Relaxed structures from a DFT study of the ligand transfer F* + AlCl(CH3)2 → CH3* + AlFCl(CH3), which hands CH3 to a top Al atom (originally bonded to 3 O and 3 F) on fluorinated α-Al2O3(0001), with 15.3 F per nm²

They can include metastable forms and reference structures, such as a clean host or a free molecule. Learned potentials proposed many of the starting structures, and made any amorphous part.

A slab (Al43C2ClF42H6O42), relaxed in r2SCAN+rVV10 with the first 28 atoms held:
136
Lattice="12.5758 0 0 -6.2879 10.891 0 0 0 22.5" pbc="T T F"
F 10.91 0.639 6
F 1.387 1.123 6
F 3.873 1.349 6
F 6.419 2.195 6
F 9.472 2.679 6
F -0.618 2.905 6
F 1.928 3.751 6
F 4.981 4.235 6
F 7.466 4.461 6
F -2.563 5.307 6
F 0.489 5.791 6
F 2.975 6.017 6
F 5.521 6.863 6
F -4.002 7.347 6
F -1.516 7.573 6
F 1.03 8.419 6
F 4.082 8.903 6
F 6.568 9.129 6
F -3.462 9.975 6
F -0.409 10.459 6
F 2.077 10.684 6
Al 5.391 1.038 6.824
Al 0.899 2.593 6.824
Al 8.984 4.149 6.824
Al 4.492 5.705 6.824
Al 0.001 7.261 6.824
Al -4.491 8.817 6.824
Al 3.594 10.373 6.824
Al 2.696 0.519 7.153
Al 10.78 2.075 7.152
Al 6.288 3.631 7.153
Al 1.798 5.186 7.153
Al -2.694 6.742 7.153
Al 5.39 8.298 7.153
Al 0.899 9.854 7.153
O 4.28 0.076 8.066
O 6.778 0.556 8.065
O 9.606 0.924 8.067
O -0.211 1.632 8.066
O 2.287 2.111 8.067
O 5.113 2.48 8.066
O 7.873 3.188 8.065
O 10.372 3.668 8.066
O 0.622 4.035 8.066
O 3.382 4.744 8.066
O 5.88 5.224 8.065
O 8.707 5.592 8.067
O -1.111 6.3 8.065
O 1.388 6.779 8.065
O 4.216 7.148 8.065
O 6.975 7.856 8.066
O -3.103 8.335 8.066
O -0.276 8.703 8.066
O 2.484 9.411 8.065
O 4.982 9.892 8.066
O -4.767 10.26 8.066
Al 0.002 0 8.879
Al 8.084 1.556 8.879
Al 3.594 3.112 8.884
Al -0.897 4.669 8.882
Al 7.187 6.224 8.882
Al 2.695 7.779 8.88
Al -1.796 9.335 8.882
Al 5.39 1.038 9.426
Al 0.902 2.594 9.425
Al 8.983 4.151 9.425
Al 4.492 5.704 9.425
Al 0 7.261 9.426
Al -4.489 8.816 9.426
Al 3.593 10.372 9.425
O 8.361 0.113 10.24
O 11.191 0.484 10.243
O 1.108 0.963 10.248
O 3.871 1.668 10.242
O 6.697 2.038 10.242
O 9.195 2.517 10.238
O -0.62 3.22 10.243
O 2.209 3.595 10.238
O 4.707 4.073 10.242
O 7.463 4.781 10.241
O -2.285 5.147 10.244
O 0.213 5.629 10.238
O 2.972 6.337 10.239
O 5.799 6.705 10.24
O 8.299 7.184 10.242
O -1.52 7.892 10.242
O 1.307 8.263 10.241
O 3.807 8.74 10.239
O 6.564 9.447 10.239
O -3.184 9.819 10.241
O -0.684 10.297 10.242
Al 10.775 2.076 11.146
Al 2.698 0.52 11.164
Al 6.288 3.632 11.164
Al 1.799 5.187 11.162
Al -2.693 6.741 11.165
Al 5.389 8.294 11.159
Al 0.899 9.853 11.163
Al 8.082 1.556 11.475
Al 3.593 3.113 11.482
Al -0.894 4.668 11.481
Al 7.188 6.224 11.478
Al 2.694 7.779 11.476
Al -1.796 9.335 11.478
Al 6.29 10.884 11.473
F 7.058 0.401 12.312
F 9.604 1.232 12.294
F -0.502 1.45 12.344
F 2.563 1.955 12.309
F 5.11 2.797 12.31
F 7.603 3.025 12.31
F -1.923 3.503 12.308
F 0.625 4.35 12.293
F 3.113 4.586 12.306
F 6.156 5.07 12.309
F 8.702 5.908 12.311
F -1.383 6.136 12.311
F 1.665 6.625 12.308
F 4.21 7.463 12.308
F 6.7 7.695 12.309
F -2.825 8.18 12.311
F -0.28 9.021 12.31
F 2.212 9.249 12.31
F 5.251 9.735 12.302
F -4.772 10.573 12.308
F -2.281 10.804 12.311
H 9.447 2.818 14.637
H -5.469 10.639 14.807
H 5.492 9.914 14.887
H 9.094 1.128 15.037
Al 11.622 1.574 15.168
C 9.729 1.983 15.281
Cl 0.369 3.226 15.252
C 6.13 10.703 15.289
H 9.486 2.286 16.305
H 6.295 10.464 16.346
